{"compound": "NbVCN", "space_group": "P3m1", "system": "neutral hydrogen at an interstitial site (H_i), biaxial ε∥ = -1.5% on (0001), 36 atoms/cell", "method": "WC", "DOS within ~0.4 eV of EF [states/eV per atom]": 0.443}